Q: What does DFT (r2SCAN) give for a (100)-oriented surface of Ti3Hf (Imm2) (t_film = 9.0 Å)?
A: The specific surface energy is 1.96 J/m^2.